Computed values

[HSE06] 2H-WSe₂ [P6₃/mmc, hexagonal], palladium interstitial: distance from the Pd atom to its nearest neighbour, Se (charge 0) = 2.33 Å